Calculated properties

With DD-PBE0 on HSE06 geometries, we obtain for a Ga vacancy in zinc-blende GaAs (charge 0, spin 3/2, about C3v symmetry, nucleus: As with 3 Ga at 2.45 to 2.46 Å, 3.85 Å from the atom with the most spin, mean of 3 alike) (remark: rough, as it's sensitive to the k-mesh) a quadrupole coupling eQVzz/h of ⁷⁵As of 37.8 MHz. Calculations on the As–B complex (As_{Si}–B_{Si}) in α-quartz SiO2 in P3221 (charge -1, spin 1/2, about C1 symmetry, nucleus: As with 4 O at 1.75 to 1.89 Å, part of the defect and with the most spin) with r2SCAN on HSE06 geometries (remark: this charge is never the stable one) yield a quadrupole coupling eQVzz/h of ⁷⁵As of 76.6 MHz and a net spin on the atom (in its Voronoi cell) of 0.359 electrons.